Calculated properties

Heusler Ni2TiGa (Fm-3m), (111) surface, ending in half a plane of Ga over Ni / r²SCAN / outer atoms move out from slab middle (Ga): -0.18 Å